First-principles data

tetragonal Pd4Ni (I4/mmm), neutral nickel-site vacancy (VNi) | r2SCAN | vacancy-induced change in total magnetic moment -0.75 μ_B
Ta3Ni4Si2 (Cmcm) | r2SCAN | volumetric mass density 12.01 g cm⁻³ | ΔE vs. competing phases 5 meV atom⁻¹ | E_coh per atom 6.34 eV atom⁻¹ | density of states at the Fermi level 0.63 per eV per atom
tetragonal MgS (P4/m) | r2SCAN | volumetric mass density 2.56 g cm⁻³ | ΔE vs. competing phases 48 meV atom⁻¹ | E_coh per atom 3.96 eV atom⁻¹ [experimental value: MgS (Fm-3m): density = 2.66 g/cm³ (calculated from X-ray cell), cohesive energy = 739 kJ/mol (heats of formation)]
tetragonal CoLaGe3 (I4mm) | r2SCAN | incompressibility 103 GPa